Compound & Symmetry & Case & Functional & Remark & Result \\
\hline
β-Ga$_2$O$_3$ (010) surface without adsorbates & - & O atom (bonded to C; O-C 1.14 Å; one of 3 alike) of intact adsorbed Mo(CO)6, adsorbate coverage of 0.73 per nm² & PBEsol ΔSCF on r2SCAN+rVV10 geometries & not checked against measurements; the surface is metastable, as it has a lower form & core-level O 1s binding-energy shift relative to O bonded to C in gaseous hexacarbonylmolybdenum -0.26 eV \\
α-Al2O3 & R-3c & Y on Al's site next to interstitial H, charge +1, atom: O with 1 H at 0.99 Å, 3 Al at 1.93 to 2.19 Å and 1 Y at 2.40 Å, 1.0 Å from the defect & PBEsol ΔSCF on r2SCAN geometries & such values missed their lab check & O 1s core-level shift relative to the perfect crystal 2.20 eV \\
amorphous InGa$_3$Zn$_2$O$_8$ with an amorphous Al$_2$O$_3$ overlayer & - & O atom (bonded to 3 Al at 1.78 to 1.83 Å; 4.1 Å from the defect's centre; 2.2 Å into the amorphous Al2O3 from the interface) at Sn on Ga's site with added H (charge 0; 1.1 Å into the amorphous InGa3Zn2O8 from the interface) in a stack & PBEsol ΔSCF on HSE06 geometries & atoms' shifts narrowly missed their lab check; one small model of the interface & O 1s core-level shift relative to the same atom in the defect-free structure -0.07 eV; O 1s core-level shift in the initial-state approximation, with respect to the same atom in the absence of the defect -0.12 eV; final-state component of the O 1s CLS vs. the same atom in the defect-free cell 0.05 eV \\
amorphous mixed oxide of indium, gallium and zinc in the atomic proportions 1:3:2 & - & O atom (of a hydroxyl; neighbours In at 2.09 Å (which has 5 O), In at 2.16 Å (6 O); H at 0.986 Å; 0.99 Å from the defect) at interstitial H (charge +1; as a hydroxyl; nearest metals Ga at 2.4 Å, In at 2.5 Å, In at 2.5 Å, Zn at 2.7 Å and Ga at 2.9 Å) & LAK ΔSCF on r2SCAN geometries & a learned potential made the glass; without the cell's charged background, about 0.2 eV higher per unit of positive charge & O 1s XPS binding energy shift vs. the mean over O atoms in the defect-free film 1.29 eV \\
amorphous ternary oxide containing indium and gallium in a mole ratio of 1 to 2 & - & O atom (of a hydroxyl; neighbours Ga at 1.95 Å (which has 5 O), Ga at 2.06 Å (5 O), In at 2.39 Å (6 O); H at 0.973 Å; 0.97 Å from the defect) at interstitial H (charge +1; as a hydroxyl; nearest metals Ga at 2.3 Å, Ga at 2.4 Å, In at 2.8 Å, Ga at 3.0 Å and Ga at 3.0 Å) & LAK ΔSCF on r2SCAN geometries & a learned potential made the glass; without the cell's charged background, about 0.2 eV higher per unit of positive charge & O 1s XPS binding energy shift vs. the mean over O atoms in the defect-free film 1.77 eV \\
amorphous HfO2 on amorphous SiO2 & - & O atom (bonded to 3 Hf at 2.01 to 2.14 Å; 2.9 Å from the defect's centre; 2.4 Å into the amorphous HfO2 from the interface) at an O vacancy with added 2 H (charge 0; 0.6 Å into the amorphous HfO2 from the interface) in a stack & r2SCAN ΔSCF on HSE06 geometries & atoms' shifts narrowly missed their lab check; one small model of the interface; includes a wider rearrangement of the stack & O 1s core-level shift relative to the same atom in the defect-free structure -0.15 eV \\
hexagonal lanthana & No. 164 & defect pair of interstitial H and a substitutional Zr impurity at the La site (H$_\text{i}$–Zr$_\text{La}$), charge 0, on the O site with 4 La at 2.37 to 2.45 Å, atom: O with 4 La at 2.31 to 2.58 Å and 3 O at 2.85 to 2.88 Å, part of the defect & PBEsol ΔSCF on r2SCAN geometries & such values missed their lab check & O 1s BE shift referenced to the mean over O sites in the pristine host -0.15 eV \\
Al2O3 on 4H-SiC(0001) & - & O atom (bonded to 1 H at 0.96 Å and 2 Al at 1.82 to 1.98 Å; bonded to the added H; 3.2 Å into the amorphous Al2O3 from the interface at the Si face (0001) of 4H-SiC) at interstitial H (charge +1; 4.0 Å into the amorphous Al2O3 from the interface at the Si face (0001) of 4H-SiC) in a stack & PBEsol ΔSCF on HSE06 geometries & atoms' shifts narrowly missed their lab check; one small model of the interface & O 1s core-level shift relative to the same atom in the defect-free structure 3.33 eV; O 1s core-level shift in the initial-state approximation, with respect to the same atom in the absence of the defect 2.66 eV; final-state component of the O 1s CLS vs. the same atom in the defect-free cell 0.67 eV \\
α-cristobalite SiO$_2$(101) surface with 2.4 OSi(CH3)3 and 2.4 OH groups per nm² & - & O atom (in a molecule with no bond to the surface; bonded to H and O; donating an H bond to O; one of 2 alike) of intact adsorbed H2O2, adsorbate coverage of 0.61 per nm² & r2SCAN ΔSCF on r2SCAN+rVV10 geometries & not checked against measurements; one of several forms of this termination; at best metastable, as a reacted form is lower; less sure, as electrons probably drifted into a level that the hole pulls down & ΔE$_B$(O 1s) relative to gas-phase H$_2$O$_2$ (O bonded to H and O) -2.46 eV; final-state (core-hole screening) contribution to ΔE$_B$(O 1s), ref. O bonded to H and O in gaseous H$_2$O$_2$ -1.70 eV \\
amorphous SiO$_2$ with an amorphous Al$_2$O$_3$ overlayer & - & O atom (bonded to 3 Si at 1.70 to 1.83 Å; 4.1 Å from the defect's centre; 2.0 Å into the amorphous SiO2 from the interface) at an O vacancy (charge +2; 3.1 Å into the amorphous SiO2 from the interface) in a stack & r2SCAN ΔSCF on HSE06 geometries & atoms' shifts narrowly missed their lab check; one small model of the interface; atoms move off their sites & O 1s core-level shift relative to the same atom in the defect-free structure 2.51 eV \\
amorphous InGaZnO$_4$ with an amorphous SiO$_2$ overlayer & - & O atom (bonded to 1 H at 0.96 Å, 1 Zn at 2.11 Å and 2 In at 2.16 to 2.25 Å; bonded to the added H; 2.1 Å into the amorphous InGaZnO4 from the interface) at a Ga vacancy with added 3 H (charge 0; 3.0 Å into the amorphous InGaZnO4 from the interface) in a stack & r2SCAN ΔSCF on HSE06 geometries & atoms' shifts narrowly missed their lab check; one small model of the interface; includes a wider rearrangement of the stack; an unsure alignment; atoms move off their sites & O 1s core-level shift relative to the same atom in the defect-free structure 1.83 eV \\
amorphous ternary oxide containing indium and gallium in a mole ratio of 1 to 1 & - & O atom (neighbours Ga at 1.92 Å (which has 5 O), In at 2.11 Å (5 O), In at 2.23 Å (6 O), In at 2.40 Å (4 O); 2.73 Å from the defect) at an O vacancy (charge 0; the missing O was bonded to 2 In and 1 Ga; nearest metals Ga at 1.6 Å, In at 2.0 Å, In at 2.3 Å, In at 3.6 Å and In at 3.7 Å) & r2SCAN ΔSCF & not checked against measurements; a learned potential made the glass & O 1s XPS binding energy shift vs. the mean over O atoms in the defect-free film 0.43 eV \\
SiO$_2$ layer on the (001) surface of silicon & - & O atom (bonded to 2 Si at 1.62 Å with an angle of 132°; 3.2 Å from the defect's centre; 3.0 Å into the amorphous SiO2 from the interface) at a Si dangling bond (backed by three Si, a model of the Pb1 centre) with added CH3 (charge 0; 0.5 Å into the amorphous SiO2 from the interface) in a stack & PBEsol ΔSCF on HSE06 geometries & atoms' shifts narrowly missed their lab check; one small model of the interface & ΔE$_B$(O 1s) referenced to the average line position inside the a-SiO$_2$ layer without the defect -0.21 eV; initial-state component of the O 1s binding-energy shift, referenced to the average peak position inside the pristine a-SiO$_2$ 0.04 eV; O 1s CLS, screening part (ref. mean line inside defect-free a-SiO$_2$) -0.25 eV \\
amorphous InGaZn$_4$O$_7$ with an amorphous Al$_2$O$_3$ overlayer & - & added O atom (bonded to 2 Al at 1.80 to 1.86 Å and 1 Ga at 2.02 Å; 0.6 Å into the amorphous Al2O3 from the interface) at interstitial O (charge -2; 0.6 Å into the amorphous Al2O3 from the interface) in a stack & PBEsol ΔSCF on HSE06 geometries & atoms' shifts narrowly missed their lab check; one small model of the interface; includes a wider rearrangement of the stack & ΔE$_B$(O 1s) referenced to the average line position inside the a-Al$_2$O$_3$ layer without the defect -1.53 eV; initial-state component of the O 1s binding-energy shift, referenced to the average peak position inside the pristine a-Al$_2$O$_3$ -1.05 eV; O 1s CLS, screening part (ref. mean line inside defect-free a-Al$_2$O$_3$) -0.48 eV \\
amorphous ternary oxide containing gallium and zinc in a mole ratio of 5 to 1 & - & O atom (of those within 4 Å) whose 1s level changes most at interstitial H (charge -1) & r2SCAN ΔSCF & not checked against measurements; a learned potential made the glass; without the cell's charged background, about 0.2 eV higher per unit of positive charge; some sites include a lasting rearrangement of the glass; most sites probably have a lower form & average O 1s chemical shift from the mean oxygen binding energy in the defect-free film (32 sites) -0.48 eV; O 1s chemical shift with respect to the average O 1s binding energy in the defect-free film, lowest of 32 sites -1.41 eV; O 1s core-level binding energy shift relative to the O average in the defect-free film (maximum over 32 sites) 0.80 eV; site-averaged oxygen 1s core-electron binding energy shift (ΔCEBE) for the 8 sites bonded to 2 gallium and 1 zinc atoms, relative to the oxygen mean in the defect-free film -0.73 eV; site-averaged O 1s CLS in 3-fold gallium coordination (18 sites, site BE minus mean O BE in the defect-free film) -0.35 eV; site-averaged oxygen 1s core-electron binding energy shift (ΔCEBE) for the 4 sites bonded to 3 gallium and 1 zinc atoms, relative to the oxygen mean in the defect-free film -0.26 eV \\
clean Rh(111) surface & - & O atom (in C3NiO3; bonded to C; O-C 1.17 Å; one of 2 alike) of the adsorbed product of the step Ni(CO)4 → Ni(CO)3* + CO*, adsorbate coverage of 1.01 per nm² & PBEsol ΔSCF on r2SCAN+rVV10 geometries & not checked against measurements; the product may have lower forms & BE(O 1s) + Φ(adsorbate-free surface) − BE(O 1s, O bonded to C in Ni(CO)$_4$ gas) -3.74 eV \\